DFT results

HSE06 on r2SCAN geometries predicts that an O atom (bonded to 1 In, 1 Ga and 1 Zn; 3.04 Å from the defect) at interstitial H (charge -1; as H on metal; nearest metals In at 1.8 Å, Zn at 1.9 Å, Zn at 2.1 Å, Zn at 2.3 Å and In at 3.2 Å) in a-InGaZnO4 model prepared by cooling at 3 K/ps (remark: such values missed their lab check; a learned potential made the glass; usually not the lowest form at this charge; includes a lasting rearrangement of the glass) has an electric quadrupole coupling constant C_Q of the O-17 nucleus of 4.90 MHz.